Calculated properties

Within r2SCAN, a N–N defect pair (N(O)–N(O)) in zircon-type ZrSiO4 (ground-state structure at each charge state q) (remark: not checked against measurements) is found to have a lowest principal value of the force dipole tensor at defect charge q = 0 (positive when it dilates the crystal) of -4.8 eV, a P2 (q = 0), elastic dipole tensor eigenvalue with P1 ≤ P2 ≤ P3 (positive for expansion) of 4.9 eV and an elastic dipole tensor, max. principal value (q = 0, > 0 for expansion) of 9.6 eV. Within HSE06-D3(BJ)//r2SCAN+rVV10, the etch step (*N)2(*NH)SiF + HF(g) + HF(g) → (*N)(*NH)SiF2 + *NH + HF(g) (HF breaking the Si-N back bond (to *N), with a second HF as the proton's relay) on β-Si3N4(0001) surface with 6.0 OH groups and 6.0 NH groups per nm² (1.50 nm² slab model) (remark: r2SCAN+rVV10 missed its lab check on barriers; the surface is metastable, as it has a lower form) is found to have an activation energy Ea with respect to the adsorbed reactant state of 1.35 eV. Er on a lattice site in cubic diamond (C) (defects of charge +1, ignoring scattering from mobile carriers) was studied in r2SCAN + T-matrix and Boltzmann transport (remark: this method missed its lab check on dopants that give free carriers; may not be converged in the phonon mesh; rough, as its electronic state depends on the k-points; its structure depends on the supercell's size), where its lattice thermal conductivity at room temperature for a defect concentration of 1 × 10¹⁷ cm⁻³ equals 2300 W/m·K, its κph (T = 300 K, n_def = 1 × 10¹⁸ cm⁻³) equals 2050 W/m·K, its lattice thermal conductivity at room temperature for a defect concentration of 1 × 10¹⁹ cm⁻³ equals 1170 W/m·K and its lattice thermal conductivity at room temperature for a defect concentration of 1 × 10²⁰ cm⁻³ equals 292 W/m·K. the reaction Ru(acac)2(CO)2* → Ru(acac)(CO)2* + acac* on Al-terminated RuAl(100) precovered with 1.9 acac per nm² (1.61 nm² cell, acac: acetylacetonate) was studied in RPBE//rev-vdW-DF2 (remark: the barrier may be far too high, as the path may not begin at the reactant's lowest pose; the clean surface was searched harder than the layer; it binds differently on the clean surface), where its ΔEa,app (covered − clean), with gas-phase reference states equals 2.11 eV. Within harmonic transition-state theory on RPBE//rev-vdW-DF2, the reaction Ru(CH2CHCHCH2)(PhEt)* → Ru(cyclo[C(CHCH3)CHCHCHCHCH])(CH2CHCHCH2)* + H* on Ru(0001) precovered with 7.5 NH per nm² (1.59 nm² cell, PhEt: ethylbenzene) (remark: the layer has a lower arrangement that the search missed; may be too fast, as any rise to the separated fragments isn't counted) is found to have a decadic logarithm of the reactive sticking coefficient at 300 °C in the absence of blocking by the layer of -29.8. The Cl_Mo + H_i defect complex in Mo in #229 (108-site supercell, pair distance 2.17 Å, no shared host neighbors, H coordinated to 3 Mo) was studied in r2SCAN, where its d_min(H-Mo) equals 1.84 Å. Within r2SCAN with half a core hole, an O atom (neighbours In at 2.02 Å (which has 4 O), In at 2.10 Å (5 O), In at 2.12 Å (6 O); 3.16 Å from the defect) at an O vacancy (charge +2; the missing O was bonded to 2 In and 1 Ga; nearest metals Ga at 2.1 Å, In at 2.5 Å, In at 2.7 Å, In at 3.1 Å and In at 3.2 Å) in amorphous In-Ga mixed oxide with a molar In-to-Ga ratio of 3:1 (broadening of 1 eV, energy axis shifted so the ZnO peak matches experiment) (remark: such values missed their lab check; a learned potential made the glass) is found to have an oxygen K-edge photoabsorption onset (defined by σ reaching 0.25 Mb) of 531.16 eV, a centroid energy of the O K-edge absorption spectrum between 528 and 548 eV of 538.56 eV, a position of the 1st of 4 absorption peaks at the O K edge of 532.8 eV, an O K-edge photoabsorption peak location (no. 2 of 4) of 536.2 eV, a hν at O K-edge XAS peak 3 of 4 of 538.7 eV and a photon energy of the 4th of 4 absorption maxima at the oxygen K edge of 543.8 eV. A C atom (in a molecule with no bond to the surface; bonded to H, 2 C and Ru; C-C 1.43 to 1.52 Å, C-Ru 2.16 Å; one of 4 alike) of intact adsorbed (benzene)(1,3-cyclohexadiene)ruthenium on hydroxylated α-Al2O3(0001), with 15.3 bridging OH per nm² (coverage 0.73 per nm²) was studied in PBEsol ΔSCF on r2SCAN+rVV10 geometries (remark: its lab check passed, but had no case like this), where its C 1s core ionization energy (relative to the vacuum level of the surface with no adsorbate, calibrated using one experimental peak) equals 288.50 eV. Within transition-state theory on RPBE-D3(0) on r2SCAN+rVV10 geometries, one Cl atom + pristine 1L-MoS2 (1H phase, no substrate) (remark: not checked against measurements; bonds of the sheet break open; new bonds form within the sheet; the atom probably desorbs more easily than it passes; rough, by a factor of ten or more; no tunnelling) is found to have a log10 of the rate constant in s⁻¹ for crossing the barrier through the sheet from the landing site at 25 °C of -124.9 and a log10 of the rate constant in s⁻¹ for crossing the barrier through the sheet from the landing site at 400 °C of -49.1. Within LAK on r2SCAN+rVV10 geometries, 2H-MoSe2 (P63/mmc) with a substitutional W_Mo density of 6.7×10²⁰ cm⁻³ (4.17% of the Mo sublattice) (bulk layered material, ordered neutral dopants, lattice constants fixed at pristine r2SCAN+rVV10 values, SOC neglected) (remark: not checked against measurements) is found to have an EV(doped) − EV(undoped) with the host cores aligned of 0.002 eV, a retained spectral weight at the valence band maximum (VBM) of 100 %, a proportion of the VBM wavefunction residing on W of 2.2 %, an EC(doped) − EC(undoped) with the host cores aligned of 0.006 eV, a CBM spectral weight of 99 % and a fraction of the conduction band edge state on tungsten of 1.0 %. Within r2SCAN, a Ga atom (bonded to 4 O; 3.28 Å from the defect) at interstitial H (charge +1; as a hydroxyl; nearest metals Ga at 2.4 Å, Zn at 2.4 Å, Ga at 2.6 Å, Ga at 3.1 Å and Ga at 3.3 Å) in amorphous Ga-Zn mixed oxide with a molar Ga-to-Zn ratio of 2:1 (remark: such values missed their lab check; a learned potential made the glass) is found to have a NQCC C_Q for Ga-71 of -8.7 MHz and an asymmetry parameter η of the electric field gradient tensor of 0.51. Within ωB97M-V/SMD//B3LYP-D4, the wet-etch reaction in which aqueous F⁻ breaks the Si-Si bond of silicon modeled as a SiH2(SiH3)-SiH3 cluster (4 additional explicit H₂O, etchant at 1 mol L⁻¹, alternative pathway (associative) rather than the lowest found) (remark: this method missed its lab check) is found to have a largest free energy barrier at 25 °C measured from the reactants or any preceding minimum of 113.9 kJ mol⁻¹. Within r2SCAN on HSE06 geometries, a Mg–Fe defect pair (Mg(Ga)–Fe(Ga)) in beta-Ga2O3 in #12 (charge -1, spin 5/2, on the Ga site with 6 O at a mean 2.00 Å and the Ga site with 6 O at a mean 2.00 Å, about C1 symmetry, nucleus: O with 2 Ga at 1.83 to 1.84 Å and 1 Fe at 1.98 Å, 1.98 Å from the atom with the most spin) (remark: in a test radical the isotropic part was over 25% off the all-electron value) is found to have a ¹⁷O Fermi contact term of -18.0 MHz and an anisotropic part b of the ¹⁷O hyperfine interaction (A∥ = a_iso + 2b) of -1.91 MHz. Within harmonic transition-state theory on optB88-vdW//rev-vdW-DF2, the reaction cyclo[C(CH3)(SiI)CHCHCHCH]* → cyclo[C(CH3)(Si)CHCHCHCH]* + I* on Si-terminated HfSi(210) (axes b < c < a) (remark: the same calculation in rev-vdW-DF2 missed its lab check on barriers; no saddle, as the path falls straight to the products) is found to have a log10(kf/s⁻¹) at 200 °C of 9.8, a log10(kf/s⁻¹) at 300 °C of 10.2, a log10(kf/s⁻¹) at 400 °C of 10.5 and a log10 of the reverse reaction rate per site in s⁻¹ at unit coverages and 300 °C of 11.9. Within r2SCAN (VASP), B interstitial at the (111) CTB in Al in #225 (most favorable bulk site taken as the zero of energy) (remark: not checked against measurements) is found to have a relative energy of the site adjacent to 6 aluminum atoms at a distance of 1.2 Å from the middle of the fault of -0.240 eV and a relative energy of the site adjacent to 6 aluminum atoms at a distance of 3.5 Å from the middle of the fault of -0.003 eV. Within ωB97X-D3(BJ), gaseous Ru(acac)3 (acac: acetylacetonate) is found to have a net dipole moment of 0.90 D. Within r2SCAN, a vacancy–Ag defect pair (V(Zn)–Ag(Zn)) in wurtzite ZnO in #186 (charge state -1) is found to have a mean Bader charge on 2 Zn atoms at 3.4 Å from the defect centre of 1.27 e, a mean Bader charge on 3 Zn atoms at 3.8 Å from the defect centre of 1.28 e, an atoms-in-molecules (AIM) charge of one zinc atom 4.2 Å from the defect's center of 1.27 e, an atoms-in-molecules (AIM) charge of one zinc atom 4.3 Å from the defect's center of 1.27 e and an atoms-in-molecules (AIM) charge of one oxygen atom 5.8 Å from the defect's center of -1.28 e. Within RPBE-D3//r2SCAN+rVV10, BF3 on clean AlN(10-10) (associative (non-dissociative) adsorption at 1.08 nm⁻²) (remark: not checked against measurements; at best metastable, as a reacted form is lower in r2SCAN+rVV10; a bond of the surface opens) is found to have an E_slab+ads − E_slab − E_ads,free of -0.01 eV. Within r2SCAN, interstitial N in WSi2 in I4/mmm (most stable site, N next to 2 Si and 2 W) is found to have a lowest of the three local vibrational mode energies of N (host atoms fixed) of 66 meV, a second-lowest of the three local vibrational mode energies of N (host atoms fixed) of 85 meV and a highest of the three localised-mode energies of nitrogen (frozen host) of 94 meV. Hf(CpH)(NH2)Cl adsorbed on Hf/N-terminated HfN(100) was studied in optB88-vdW//rev-vdW-DF2 (remark: the same calculation in rev-vdW-DF2 missed its lab check), where its E_form (ref. Hf(s), CH4(g), HCl(g), NH3(g), H2(g)) equals 0.07 eV. the third intermediate in the aqueous cleavage of the Si-N bond of Si(NH2)2-NH in the ring Si(NH2)2NH(SiH2NH)3 (a cluster model of silicon nitride) by water (helped by H3PO4) (3 further explicit waters, etchant at 1 mol/L, associative path; at this point: adduct) was studied in ωB97M-V/SMD//B3LYP-D4, where its Si(central)–N(leaving) Wiberg index equals 0.67, its intrinsic atomic orbital (IAO) charge on the Si center equals 1.70 e and its IAO partial charge of the leaving nitrogen atom equals -1.17 e. The ligand transfer F* + BBr3 → Br* + BFBr2, which hands Br to a top Hf atom (originally bonded to 6 F) on non-crystalline HfF4 (A = 1.39 nm² per surface cell) was studied in transition-state theory on r2SCAN+rVV10 (remark: this method missed its lab check on barriers; one site of one small amorphous model), where its log10 of the gas-surface reaction rate per open site in s⁻¹ at 1 Torr and 150 °C, gas phase as the initial state equals 4.1, its log10 of the gas-surface reaction rate per open site in s⁻¹ at 1 Torr and 250 °C, gas phase as the initial state equals 3.4 and its log10 of the gas-surface reaction rate per open site in s⁻¹ at 1 Torr and 350 °C, gas phase as the initial state equals 2.9. An ordered monolayer of the thiol C6H5F9S (R-SH → RS* + H*, R = 1H,1H,2H,2H-perfluorohexyl, H* on a surface anion) on clean monoclinic HfO2(001) (surface density 2.53 molecules per nm², 2 in each cell) was studied in BEEF-vdW on rev-vdW-DF2 geometries (remark: this kind of calculation missed its lab check; such changes were mostly too negative; the surface may rebuild to a lower form), where its work function change upon coating (vacuum level shift, no band bending) equals -0.05 eV. gaseous MoCl4(thf)2 (name: tetrachlorobis(tetrahydrofuran)molybdenum) was studied in ωB97M-V without VV10//ωB97X-D3(BJ) (remark: not checked against measurements), where its electronic contribution to the mean static polarizability equals 30.7 Å³.